Computed values

| Crystal | Symmetry | System | Theory | Remark | Relaxation volume in charge state +1 with the Fermi level at the valence band maximum [Å3] | Defect relaxation volume in charge state +1 at EF = E_CBM [Å3] | dΔE_f/dε for (001) in-plane biaxial strain (positive in tension), q = +1, εF = 0 at the VBM [meV/%] | dE^f/dε under [100] uniaxial tension, charge state +1, EF = EV [meV/%] |
|---|---|---|---|---|---|---|---|---|
| monoclinic HfO2 | P21/c | S(O)-Nb(Hf) associate, ground-state configuration in each charge state | HSE06 hybrid DFT | not checked against measurements | 0.5 | 0.6 | -176 | 41 |